Computed values

Formula	Space group	Case	Functional	Remark	D(E) averaged from about 0.2 eV below to about 0.2 eV above EF [states/eV per atom]
tetragonal PdAuIn2	P4/mmm	(110)-oriented surface, film thickness 7.0 Å	HSE12	doubtful: the k-mesh, or the interpolation on it, may be too coarse	0.270